Computed values

| Compound | Space group | Case | Theory | Result |
|---|---|---|---|---|
| Al3PAs2 | P3m1, No. 156 | +2.4% biaxial strain in the (0001) plane, other dimensions held | GW (G0W0@PBE) | calculated band-gap energy 1.97 eV |
| TiNbNi2Si4 | P2/m | - | r2SCAN | calculated band-gap energy 0.00 eV |
| TiWO5 | I4mm, No. 107 | - | PBE | lattice parameter a 5.173 angstrom; c-axis length 9.293 angstrom; theoretical density 4.163 g cm⁻³; average nearest-neighbour interatomic distance 1.861 angstrom |
| TiHfCN | P4/mmm, No. 123 | - | r2SCAN | density of electronic states g(E) within roughly 0.2 eV on either side of the Fermi level 0.295 states/eV per atom; average vF 6.772 10⁵ m/s |